{"compound": "kesterite copper zinc tin selenide", "system": "Ni on the Cu site (Ni(Cu)) (site 1 of 2), 1 in 8", "method": "GGA-PBEsol", "remark": "doubtful: the cell isn't fully relaxed", "net spin moment of the cell [μB]": 0.266, "largest spin moment on one atom [μB]": 0.195}
{"compound": "barium indium oxide (Ba₂In₂O₅)", "space_group": "C2/m", "system": "(001)-oriented surface, 11.9 Å film", "method": "optB86b-vdW", "ionization potential [eV]": 4.90}
{"compound": "Hf₂ZrTiN₄", "space_group": "P4/mmm", "system": "O on the N site (O(N)) (next to 4 Hf and 2 Zr), 1 in 16", "method": "optB86b-vdW+U", "density of states within about 0.4 eV of the Fermi level [states/eV per atom]": 0.383}
{"compound": "ZrNbFe₄", "space_group": "F4̄3m", "method": "mBEEF", "density of states within about 0.4 eV of the Fermi level [states/eV per atom]": 0.857, "spin polarisation near the Fermi level [%]": -20.79, "largest spin moment on one atom [μB]": 1.993}
{"compound": "Pt₂Pd₄In", "space_group": "C2/m", "method": "r²SCAN", "shortest distance between two atoms [Å]": 2.758}
{"compound": "Sn3Se4", "space_group": "C2/m", "system": "(001) surface, 6.2 Å film", "method": "HSE", "computed band gap [eV]": 1.60}
{"compound": "Al2Se5", "space_group": "C2/m", "system": "sheet, 4 layers", "method": "N12-SX", "computed smallest direct gap [eV]": 2.432}
{"compound": "CdAl₄SbP₃Se", "space_group": "Pm", "method": "DD-r2SCANH", "computed band gap [eV]": 1.45}
{"compound": "Ti₃Pt₅", "space_group": "P4/mmm", "method": "r²SCAN", "density of states within about 0.4 eV of the Fermi level [states/eV per atom]": 0.524}
{"compound": "Pt4Si", "space_group": "P4/nmm", "method": "GGA-PBEsol", "computed band gap [eV]": 0.00}
{"compound": "PdNiIn₃", "space_group": "P3̄m1", "system": "(101̄0)-oriented surface, 11.5 Å film", "method": "PET-OMat-S (machine-learned potential)", "surface energy [J/m²]": 0.99}
{"compound": "RhCo₄Ga₅", "space_group": "P4/mmm", "method": "HISS", "net moment [μB per atom]": 0.44}